| crystal | space group | functional | shear modulus [GPa] | Young's modulus [GPa] |
|---|---|---|---|---|
| tungsten osmium carbide W3OsC4 | No. 187 | r2SCAN | 277 | 677 |